Simulation summary

formula; case; theory; calculated width of the largest electronic gap close to EF [eV]; calculated electronic gap between occupied and empty levels [eV]
plumboselite (Pb3SeO5); -; HSE; 3.578; 3.578
zirconium diiodide (ZrI2); chlorine replacing iodine (Cl_I) (site 1 of 2) in a sheet, on 1 of 24 sublattice sites; HSE; 0.874; 0.874